Simulation summary

PBEsol on r2SCAN+rVV10 geometries predicts that a free-standing (001) film of 6 cation layers cut from polar orthorhombic (Pca21) HfO2 (polar axis c, with 1 × (O²⁻ added on the positive face and O²⁻ taken off on the negative face) per 26 Å² cell, faces named by its polarization as cut) (remark: not checked against measurements; the film left that phase as it relaxed, and what it became depends on the search) has a surface excess energy per unit area relative to the parent crystal, averaged over both sides of 1.498 J/m^2, a total energy relative to the bulk m-phase (P21/c) of 468.2 meV per cation and a vacuum level difference between the polar faces (positive minus negative) of 0.00 eV.

r²SCAN gives an In atom (neighbours O at 2.14, 2.16, 2.25 and 2.27 Å; nearest metal Ga at 3.06 Å; 2.02 Å from the defect) with the most spin in its sphere at an O vacancy holding one H (charge 0; as H on metal; the missing O was bonded to 2 In and 1 Ga; nearest metals In at 2.0 Å, Zn at 2.2 Å, Zn at 2.6 Å, Zn at 2.7 Å and Ga at 2.9 Å) in amorphous InGaZnO₄ generated with a cooling rate of 270 K/ps (remark: a learned potential made the glass; it may ionize in a larger cell) an atomic s spin population ρs in the PAW sphere of 0.186 electrons, a p-electron spin moment of the atom within its PAW sphere of 0.067 electrons and a d-projected spin population within the atomic PAW sphere of 0.001 electrons.

transition-state theory on optB88-vdW//r2SCAN+rVV10 predicts that Si2Cl6 adsorbed on a full inhibitor layer of (dimethylamino)trimethylsilane (bound by SiMe3(NMe2) + H* → SiC3H9* + C2H7N; 2.8 per nm²) on a-SiO₂ with a surface OH coverage of 4.1 per nm² (1.45 nm² periodic slab, gas held at 10 Pa) (remark: not checked against measurements; one patch of a glass that a learned potential made; the slab has a lower form; with estimated vibrations) has a log10 θeq of the intact molecule at 400 °C, neglecting reactions of -8.4.

DD-r2SCAN gives the Mg_Al defect in θ-aluminum(III) oxide [C2/m] (lowest-energy structure taken separately for each charge) (remark: not checked against measurements) a V_rel (q = +1, EF = VBM) of 7.6 Å^3 and a relaxation volume for q = +1, EF at the CBM of 14.8 Å^3.